{"compound": "LiGaSe2", "space_group": "P-4m2", "method": "SevenNet-0 (machine-learned potential)", "lowest q = 0 optical phonon frequency ν_opt (minus sign if imaginary) [cm⁻¹]": 71.46}
{"compound": "PbSr₅S₆", "space_group": "P-31m, No. 162", "method": "PBEsol", "lowest q = 0 optical phonon frequency ν_opt (minus sign if imaginary) [cm⁻¹]": 45.93, "ε_∞ (isotropic average)": 5.742, "orientationally averaged refractive index in the long-wavelength limit": 2.396, "optical birefringence (extraordinary minus ordinary)": 0.071}